First-principles data

formula	symmetry	theory	formation energy [eV per atom]
monoclinic PCl4	#8	r2SCAN+rVV10	-0.80
tetragonal SrHfBiN	#129	DFT-HSE06	-0.99
Cs2Co2O5	Cccm	DFT-r2SCAN	-1.31
orthorhombic TlOF	#57	DFT-r2SCAN	-1.35
tetragonal Ti4MoAl5	#123	DFT-r2SCAN	-0.37
triclinic Na3Fe2O5	#1	DFT-r2SCAN	-1.65
cubic NiHg	#221	DFT-r2SCAN	0.23
TlVI4	P-1	r2SCAN+U+rVV10	-0.60
monoclinic LaSiP3	#4	DFT-r2SCAN	-0.87
rhombohedral Lu7U2N10	#166	DFT-r2SCAN	-1.87
V3GeC	Cmcm	DFT-r2SCAN	-0.54
rhombohedral Li7Sn	#166	DFT-PBE	-0.22
CsTiBr3	Pm-3m	r2SCAN+rVV10	-1.63
orthorhombic CdNb2O6	#60	DFT-r2SCAN	-2.61
NaTiF4	P21/c	r2SCAN+rVV10	-3.50
orthorhombic Fr2Ba2SbAs	#51	DFT-r2SCAN	-0.94
rhombohedral Ca2Mn3Sb2O12	#146	DFT-r2SCAN	-2.18
tetragonal Li2Ca3Si2B12	#139	DFT-r2SCAN	-0.42
monoclinic CaCdSb2	#11	r2SCAN+rVV10	-0.62
LuAgOTe	P4bm	r2SCAN+D4	-1.98
triclinic Y2HgF7	#2	DFT-PBE	-3.49
monoclinic La2Ti2Ge2O11	#12	DFT-r2SCAN	-2.94
tetragonal Cu2ZnO3	#119	DFT-r2SCAN	-1.00
rhombohedral Li5Te2Br	#160	HSEsol	-1.25
hexagonal CsSmO2	#194	DFT-PBE	-2.53
K2NaAlSb2	Ibam	DFT-PBE	-0.48
tetragonal SrCaCuH6	#129	DFT-r2SCAN	-0.35
hexagonal ZrFe5	#191	DFT-r2SCAN	-0.03
Fe2OCl4	C2/m	r2SCAN+rVV10	-1.20
hexagonal Ca5Bi3Cl	#193	DFT-r2SCAN	-1.39
rhombohedral Sc2Mo4Al3B6	#166	DFT-PBE	-0.60
KLi2P	Fm-3m	DFT-r2SCAN	-0.51